- Bi₂RhMg in P3̄m1, trigonal: r2SCAN CIELAB lightness L* 83, CIELAB a* (+ red, − green) 1, CIE 1976 b* coordinate 7, CIELAB chroma 7
- Li2AlF5 in Cmcm: r2SCAN shifted to the HSE06 gap long-wavelength limit of the optical refractive index n_∞ 1.34, high-frequency dielectric constant 1.79, real part of the complex refractive index at 589 nm 1.34, long-wavelength birefringence 0.003, birefringence at 589 nm 0.003, Abbe number V_d 140
- Pt₅PdNi₆ in Immm, orthorhombic: r2SCAN modulus of the Ni atomic spin moment with SO coupling 0.93 μB, modulus of the Pd atomic spin moment with SO coupling 0.32 μB, modulus of the Pt atomic spin moment with SO coupling 0.38 μB, total spin magnetic moment with spin-orbit coupling 7.30 μB per formula unit
- Mg3Pd4Cu in R-3m: r2SCAN average QTAIM atomic volume of Mg 5.3 Å³, average QTAIM atomic volume of Pd 22.6 Å³, average QTAIM atomic volume of Cu 12.8 Å³
- GaZn₂Sr₄Si₅ in P6̄m2, hexagonal: r2SCAN C11 117 GPa, C12 46.2 GPa, C13 19.0 GPa, C33 100 GPa, C44 37.1 GPa
- Ru₂Nb₂Y in I4/mmm, tetragonal: r2SCAN enthalpy of formation -0.27 eV atom⁻¹
- AlMg₃₀CuO₃₂ in P4/mmm, tetragonal: r2SCAN shifted to the HSE06 gap direct-transition absorption onset at α = 1 × 10⁴ cm⁻¹ 6.32 eV, calculated absorption threshold measured from the band-gap energy 2.78 eV, direct-transition absorption onset at α = 10 × 10⁴ cm⁻¹ 7.29 eV, α at 589 nm (direct transitions only) 0.00 per μm, ideal solar cell efficiency η (thickness L = 0.5 μm, direct absorption) 0.0 %
- HgY₅Se₄ in I4/m, tetragonal: r2SCAN+rVV10 Y-4d N(E_F) per eV per Y atom 0.46, Hg-5d N(E_F) per eV per Hg atom 0.022, Se-4p N(E_F) per eV per Se atom 0.067
- Ba2Bi3 in Immm: r2SCAN+rVV10 (remark: metallic, and in good metals electrons carry most of the heat) electronic thermal conductivity at room temperature from the Wiedemann–Franz law (PBEsol+SOC) 8.9 W/mK, bulk/shear modulus ratio 2.02, longitudinal wave velocity 2.81 km/s, sound velocity v_T (shear mode) 1.53 km/s, average elastic wave velocity v_m 1.71 km/s, Debye temperature (Θ_D) 151 K, minimal lattice thermal conductivity (k_min) 0.29 W/mK
- Cr₄GaLiO₈ in F4̄3m, cubic: HSE06 largest sphere-integrated Cr moment magnitude 2.42 μB
- Al₂Zn₂Mg₇ in C2/m, monoclinic: r2SCAN n(Zn 3d) per atom summed over filled states 10, centre of gravity of the occupied Zn 3d states with respect to the Fermi energy -7.79 eV, n(Al 3p) per atom summed over filled states 3.3, centre of gravity of the occupied Al 3p states with respect to the Fermi energy -3.11 eV
- AlPmH₆ in R3̄m, rhombohedral: r2SCAN (remark: 4f levels left out) E_hull 0.0 meV/atom, density ρ 4.09 g cm⁻³